Calculated properties

- pristine W(110) compared with an amorphous Si3N4 surface carrying 4.3 NH2 and 4.3 NH groups per nm², initial uptake of bis(tert-butylimido)bis(dimethylamido)molybdenum after the inhibitor aniline (100 Pa; a layer with a one-molecule gap in each cell wherever it stays), precursor at 10 Pa: transition-state theory on optB88-vdW//r2SCAN+rVV10 (no better than guessing on published processes) (remark: r2SCAN+rVV10 missed its lab check on sticking probabilities; first steps on ideal surfaces, not a film's selectivity; one patch of a glass that a learned potential made; the slab has a lower form; this approach missed its lab check on selectivity; uptake on W(110) may be too high) log10 of the ratio of the uptake rate on W(110) to that on Si3N4 at 150 °C 2.8, log10 of the ratio of the uptake rate on W(110) to that on Si3N4 at 250 °C 4.0, log10 of the ratio of the uptake rate on W(110) to that on Si3N4 at 350 °C 4.4